Cl added to a regular As-As bond near the interface of Al₂O₃ on the As-terminated (001) face of In₀.₅Ga₀.₅As, depth 1.2 Å in the In₀.₅Ga₀.₅As, upper As-terminated (001) face against Al₂O₃, interface 1 / HSE06 hybrid DFT (remark: one site in one model; includes a wider rearrangement of the stack; not checked against measurements) / chlorine binding energy (positive when bound, relative to the free atom) for a charge-conserving reaction at q = +2: 2.36 eV / chlorine binding energy (positive when bound, relative to the free atom) for a charge-conserving reaction at q = +1: 2.43 eV